Simulation summary

Compound, Space group, Method, Remark, Result
La3GeN, P4/mbm, DFT (PBEsol), -, elastic constant C33 130.2 GPa; elastic constant C44 32.14 GPa; Poisson's ratio (Hill average) 0.311; longitudinal speed of sound in a polycrystal 4.242 km/s; transverse speed of sound in a polycrystal 2.220 km/s; elastic Debye temperature 255.0 K
BaPt₂Cu₃, P6/mmm, DFT (PBEsol), -, elastic constant C33 236.2 GPa; elastic constant C44 60.06 GPa; Poisson's ratio (Hill average) 0.325; longitudinal speed of sound in a polycrystal 3.971 km/s; transverse speed of sound in a polycrystal 2.022 km/s; elastic Debye temperature 260.7 K
Zn₃Al₃Ga₂, R-3m, HISS, doubtful: it relaxed to a cell whose proportions differ from the given one's by over 8%, elastic constant C33 122.5 GPa; elastic constant C44 48.93 GPa; energy of mixing from Zn3Ga5 and Zn3Al5 in the R-3m structure 2.552 meV/atom; Poisson's ratio (Hill average) 0.261; longitudinal speed of sound in a polycrystal 5.021 km/s; transverse speed of sound in a polycrystal 2.854 km/s
Ta2Mn3Ni, P63/mmc, DFT (PBEsol), -, elastic constant C33 463.7 GPa; elastic constant C44 108.9 GPa; highest zone-centre vibration of the computed cell 342.4 cm⁻¹; Poisson's ratio (Hill average) 0.309; longitudinal speed of sound in a polycrystal 5.808 km/s; transverse speed of sound in a polycrystal 3.054 km/s
Nb₆CN₂, P-31m, DFT (PBEsol), -, elastic constant C33 440.4 GPa; elastic constant C44 141.0 GPa; Poisson's ratio (Hill average) 0.296; longitudinal speed of sound in a polycrystal 7.313 km/s; transverse speed of sound in a polycrystal 3.937 km/s; elastic Debye temperature 551.2 K
Ca2Cu2PAs, P-6m2, DFT (PBEsol), -, elastic constant C33 90.98 GPa; elastic constant C44 42.40 GPa; Poisson's ratio (Hill average) 0.226; longitudinal speed of sound in a polycrystal 5.546 km/s; transverse speed of sound in a polycrystal 3.299 km/s; elastic Debye temperature 410.6 K
Ca2Ni3CuSi2, P3m1, DFT (PBEsol), -, elastic constant C33 116.8 GPa; elastic constant C44 23.30 GPa; Poisson's ratio (Hill average) 0.276; longitudinal speed of sound in a polycrystal 5.541 km/s; transverse speed of sound in a polycrystal 3.081 km/s; elastic Debye temperature 399.8 K
GeSbSe₃, R-3, r²SCAN+D3(BJ), -, elastic constant C33 31.10 GPa; elastic constant C44 10.18 GPa; Poisson's ratio (Hill average) 0.274
ZnHfN₂, I-42d, DFT (PBEsol), -, elastic constant C33 220.6 GPa; elastic constant C44 69.50 GPa; Poisson's ratio (Hill average) 0.357; longitudinal speed of sound in a polycrystal 5.069 km/s; transverse speed of sound in a polycrystal 2.390 km/s; elastic Debye temperature 338.3 K
Mg₂AgInSe₄, I-42m, DFT (PBEsol), -, elastic constant C33 58.34 GPa; elastic constant C44 20.25 GPa; Poisson's ratio (Hill average) 0.371; longitudinal speed of sound in a polycrystal 3.894 km/s; transverse speed of sound in a polycrystal 1.764 km/s; elastic Debye temperature 198.1 K
Sc₅ZrAu₄, P4/mmm, DFT (PBEsol), -, elastic constant C33 132.6 GPa; elastic constant C44 57.69 GPa; Poisson's ratio (Hill average) 0.316; longitudinal speed of sound in a polycrystal 4.136 km/s; transverse speed of sound in a polycrystal 2.143 km/s; elastic Debye temperature 264.8 K
SrZnSi, P-6m2, DFT (PBEsol), -, elastic constant C33 91.47 GPa; elastic constant C44 32.34 GPa; Poisson's ratio (Hill average) 0.209; longitudinal speed of sound in a polycrystal 5.029 km/s; transverse speed of sound in a polycrystal 3.051 km/s; elastic Debye temperature 351.7 K